Simulation summary

With GW (G0W0 from r2SCAN), we obtain for NiPtTi2Ge2 (No. 115) a calculated widest gap near the Fermi level of 0.797 eV and a calculated gap between filled and empty levels of 0.797 eV.